Computed values

According to DD-PBE0, Si self-diffusion along the Σ11 (113)[1-10] symmetric tilt grain boundary in diamond-cubic Si (charge 0) (remark: not checked against measurements; not relaxed in its magnetic state) has a migration barrier of the Si vacancy (along [1-10]) of 1.46 eV and a migration barrier of the Si vacancy (along [33-2]) of 1.46 eV.